Simulation summary

corundum (Al<sub>2</sub>O<sub>3</sub>), Si<sub>Al</sub>-Zn<sub>Al</sub> pair, charge -1, spin 1/2, about C1 symmetry, nucleus: Zn with 6 O at 1.92 to 2.20 Å, part of the defect, 3.48 Å from the atom with the most spin
functional: HSE06 hybrid DFT
remark: this charge is never the stable one
quadrupole coupling eQVzz/h of ⁶⁷Zn: 17.4 MHz
field-gradient asymmetry η: 0.14
net spin on the atom (in its Voronoi cell): 0.003 electrons
net s spin on the atom (in its PAW sphere): 0.002 electrons
net p spin on the atom (in its PAW sphere): 0.001 electrons

wurtzite ZnO (P63mc), Tc on Zn's site, charge +1, spin 2, about Cs symmetry, nucleus: Zn with 4 O at 1.93 to 2.03 Å, 2.99 Å from the atom with the most spin, mean of 2 alike
functional: r²SCAN on HSE06 geometries
quadrupole coupling eQVzz/h of ⁶⁷Zn: 21.5 MHz
net spin on the atom (in its Voronoi cell): 0.007 electrons